| formula | case | functional | remark | log10 of the prefactor of the reaction from the adsorbed state in s⁻¹ (250 °C) | log10 of the rate constant of the reaction from the adsorbed state in s⁻¹ (250 °C) |
|---|---|---|---|---|---|
| bare Ru(0001) | reaction HfCp2Me2 → Hf(C5H5)Me2* + C5H5* (HfCp2Me2 = bis(cyclopentadienyl)dimethylhafnium) at a full inhibitor layer of acetic acid (bound by AcOH → C2H3O2* + ½ H2; 7.6 per nm²), less one molecule per cell,, 1.57 nm² cell, gas at 10 Pa | transition-state theory on r2SCAN+rVV10 | not checked against measurements; a surface atom is drawn up, over an unknown barrier; from a constrained structure, not a true saddle; with estimated vibrations | 10.6 | -48.2 |
| clean (100) surface of copper | reaction [C6H5N]H* + Hf(NMe2)4 → [C6H5N]Hf(NMe2)3* + HNMe2 (Hf(NMe2)4 = tetrakis(dimethylamido)hafnium) at a full inhibitor layer of aniline (bound by aniline → C6H6N* + ½ H2; 3.9 per nm²), less one molecule per cell,, 1.01 nm² cell, gas at 10 Pa | transition-state theory on r2SCAN+rVV10 | not checked against measurements; with estimated vibrations | 9.9 | -2.7 |